Computed values

Calculations on Hg₂SSe [No. 115] (lattice fixed to that of Cd₂SSe) with GGA-PBEsol yield a shear modulus (Hill average) of 10.90 GPa, a Young's modulus (Hill average) of 31.01 GPa, an elastic constant C11 of 89.70 GPa, an elastic constant C12 of 48.71 GPa, an elastic constant C13 of 62.63 GPa and an elastic constant C33 of 75.34 GPa.